Computed values

DFT (PBE) gives InGaAl4As6 [P3m1] an electron effective mass of 0.08 m_e.
DFT-LDA predicts that SnSiC2 [P-4m2] has an electron effective mass of 0.30 m_e.
WC gives double perovskite Ba2ZnWO6 (uniaxial ε_[110] = +2.4%, ε⊥ = 0) (remark: doubtful) an electron effective mass of 1.39 m_e.
r2SCAN meta-GGA predicts that CaSe2 [I4/mmm] has an electron effective mass of 0.36 m_e.
DFT (PBE) predicts that Ca4Al6O13 [I-43m] (-1% isotropic strain within the (001) plane) has an electron effective mass of 0.46 m_e.
SCAN gives HgZn5Te6 [Cm] an electron effective mass of 0.07 m_e.
LAK gives YLuH6O6 [P-6] an electron effective mass of 0.57 m_e.
DFT (PBEsol) gives Cs4RhCuC4 [P-3m1] (remark: doubtful) an electron effective mass of 0.52 m_e.
DFT-LDA predicts that Na3Cl2I [P-6m2] has an electron effective mass of 0.36 m_e.
r2SCAN+D3(BJ) predicts that Sn2F3I [Cmcm] (under uniaxial strain of +1% in the [100] direction) (remark: doubtful: the result may have an error that comes from the set-up or the analysis) has an electron effective mass of 0.39 m_e.
vdW-DF-cx gives alpha-Si3N4 (+2.4% isotropic strain within the (0001) plane) an electron effective mass of 0.73 m_e. Experiment gives Si3N4 (amorphous) an electron mass of 0.5 m_e (film, approximate value).
WC predicts that SrMg2N2 [P4mm] (under uniaxial strain of -1.5% in the [100] direction) has an electron effective mass of 0.23 m_e.
DFT (PBEsol) predicts that MgZnIn4O8 [F-43m] has an electron effective mass of 0.20 m_e.
rSCAN gives Li3PS2Se2 [Fmm2] (uniaxial ε_[001] = -4.5%, ε⊥ = 0) an electron effective mass of 0.57 m_e.
GLLB-SC predicts that Ge3Si3N8 [P31c] (+3% isotropic strain within the (0001) plane) has an electron effective mass of 0.35 m_e.
r2SCAN meta-GGA predicts that YScGa4N6 [Cm] (-0.8% isotropic strain within the (100) plane) has an electron effective mass of 0.55 m_e.
DFT-LDA gives Ag2SiTeO6 [R3] an electron effective mass of 0.28 m_e.
DFT-LDA gives 15R-SiC [R3m] (+1.2% biaxial strain in the (0001) plane) an electron effective mass of 0.34 m_e. As measured, unstrained SiC (15R, R3m) has an electron mass of 1 m_e.
DFT (PBEsol) gives Mg2PBr [P-6m2] an electron effective mass of 0.23 m_e.
DFT (PBE) gives Hf2ZrTiO8 [Cmm2] (under uniaxial strain of -2% in the [100] direction) (remark: doubtful) an electron effective mass of 1.57 m_e.
DFT (PBEsol) gives TiO2 [P3221] (+2.4% biaxial strain in the (0001) plane, other dimensions held) (remark: doubtful) an electron effective mass of 1.14 m_e. As measured, unstrained TiO2 (anatase, I41/amd) has an electron mass of 1 m_e (smallest effective mass, slightly oxygen-deficient).
DFT (PBEsol) gives Li4Br3Cl [Pm-3m] ([001]–[110] shear strain: +1.12%) an electron effective mass of 0.37 m_e.
r2SCAN+rVV10 predicts that Hg2WO4 [C2/c] has an electron effective mass of 0.56 m_e.
r2SCAN meta-GGA gives AgAlO2 [R3m] an electron effective mass of 0.35 m_e.
PW91 predicts that Sr2ScTaO6 [P4/mmm] has an electron effective mass of 0.44 m_e.
DFT (PBE) gives CdZn4S5 [P3m1] (+2% isotropic strain within the (0001) plane) an electron effective mass of 0.18 m_e.
optB88-vdW gives Hf2ZrSi3N8 [P1] (+2% (010) biaxial strain, out-of-plane dimension fixed) (remark: doubtful) an electron effective mass of 1.14 m_e.
GLLB-SC predicts that Sr3MgPtO6 [R-3c] (remark: doubtful) has an electron effective mass of 6.43 m_e.
DFT (PBEsol) gives K2TiCl6 [P2_1/c] (remark: doubtful) an electron effective mass of 2.49 m_e.
DFT (PBE) gives Y2In2AlGaN6 [Pm] an electron effective mass of 0.16 m_e.
PBE+D3(BJ) predicts that In8Te2Se3S3 [Pm] (+1.5% (001) biaxial strain, out-of-plane dimension fixed) (remark: doubtful: the gap is so narrow that the bands may be inverted) has an electron effective mass of 0.07 m_e.
DFT-LDA gives InGaS2 [R3m] an electron effective mass of 0.14 m_e.